Simulation summary

Calculations on the (010) facet of double perovskite NbLuSr₂O₆ (8.7 Å film) with r²SCAN yield a calculated band gap of 3.27 eV. With LDA, we obtain for Al₅Ni₂CoRu₂ (space group P4mm) (remark: doubtful: it includes the strain energy of another functional's geometry) a formation energy per atom of -0.67 eV per atom. With PBEsol, we obtain for Hg₃CdMgTe₅ (space group Imm2) a B0 of 40 GPa. With r²SCAN, we obtain for In substituting for Ir (site 1 of 2) in Hf2MnFeIr2Al2 (space group P-4m2) (1 in 8) a N(E) within ~0.4 eV of EF of 0.566 states/eV per atom, a spin polarization near the Fermi level of -12.91 %, a total spin magnetic moment of the cell of 21.43 Bohr magnetons and a maximum atom-resolved spin moment of 3.933 Bohr magnetons.